DFT results

Task: estimate the CCSD(T)//ωB97X-D3(BJ) result for gaseous VOF2 (name: difluorooxovanadium) (remark: not checked against measurements; a large triples correction).
Answer: vertical IE 10.54 eV and AIE 10.21 eV

Task: estimate the B2GP-PLYP-D3(BJ)//ωB97X-D3(BJ) result for gaseous Hf(NHMe)(OMe)3 (name: trimethoxo(methylamido)hafnium) (remark: not checked against measurements).
Answer: vertical IE 8.17 eV and AIE 7.58 eV

Q: What does B2GP-PLYP-D3(BJ)//ωB97X-D3(BJ) give for gaseous AlH(NMe2)2 (name: bis(dimethylamido)hydridoaluminium)?
A: The vertical IE is 7.87 eV.

Task: estimate the r2SCAN-D4//ωB97X-D3(BJ) result for gaseous Nb(NtBu) (name: (tert-butylimido)niobium) (remark: not checked against measurements).
Answer: vertical IE 6.48 eV, AIE 6.47 eV, EA_v 0.64 eV, adiabatic electron affinity 0.69 eV and anion VDE 0.68 eV